According to HSE06 ΔSCF on r²SCAN+rVV10 geometries, a surface Ga atom (bonded to 5 O; 4.1 Å below the adsorbate-free surface's top heavy atom) beside reacted GaMe3 (split into C2H6Ga (on O) and CH3 (on Ga)) on bare a-InGaZnO₄ (coverage 0.86 per nm²) (remark: its lab check passed, but had no case like this; one small patch, and a learned potential made the glass; its calibration, in a metal, may not carry over; other products may be lower) has a core-level Ga 2p3/2 binding energy (from the vacuum level of the adsorbate-free surface, calibrated to one measured line) of 1123.41 eV.